DFT results

wurtzite aluminum nitride (P6_3mc, No. 186), Zr substitutional on Al neighboring a Ti substitutional on Al, charge -1, spin 1/2, about Cs symmetry, nucleus: Al with 4 N at 1.87 to 1.88 Å, 2.83 Å from the atom with the most spin, mean of 2 alike
functional: DD-PBE0 on HSE06 geometries
remark: the ground state is unsure; the isotropic part lacks core polarization
isotropic hyperfine parameter a for ²⁷Al: 9.47 MHz
²⁷Al dipolar hyperfine coupling b (A∥ = a_iso + 2b): 1.31 MHz

corundum (alumina), Ge substitutional on Al neighboring a C substitutional on Al, charge +1, spin 1/2, about C3 symmetry, nucleus: Al with 6 O at 1.84 to 1.97 Å, 2.84 Å from the atom with the most spin, mean of 3 alike
functional: DFT-HSE06
remark: the isotropic part lacks core polarization
isotropic hyperfine parameter a for ²⁷Al: 2.44 MHz
²⁷Al dipolar hyperfine coupling b (A∥ = a_iso + 2b): 0.96 MHz